dried a-SiO2 substrate with strained Si exposed at the surface and free OH at 1.4 groups/nm², reaction SnCl4 → SnCl3* + Cl* (opening one of the surface's Si-O bonds), surface cell area 1.45 nm², p = 10 Pa by transition-state theory on optB88-vdW//r2SCAN+rVV10 (remark: r2SCAN+rVV10 missed its lab check on sticking probabilities; an unconfirmed saddle; one patch of a glass that a learned potential made; the slab has a lower form; with estimated vibrations) => Arrhenius parameter Ea for the rate constant from the adsorbed state at 250 °C 0.70 eV, log10 of the first-order rate constant for reaction of the adsorbed species, in s⁻¹, at 250 °C 6.4, log10 of the reverse rate constant in s⁻¹ at 250 °C -8.0, log10 of the reaction probability at 250 °C -2.6